Computed values

With harmonic transition-state theory on r²SCAN+rVV10//rev-vdW-DF2, we obtain for the reaction PtCl2(CO)2* + Si* → PtCl(CO)2* + SiCl* on Si-terminated PtSi(011) (axes b < a < c) (remark: the same calculation in rev-vdW-DF2 missed its lab check on barriers; a bond is so stretched that an adsorbate may be little more than its pieces; the saddle has no imaginary mode on a rigid slab) a log10 of the backward rate constant in s⁻¹ (300 °C, per site at unit coverages) of 2.1.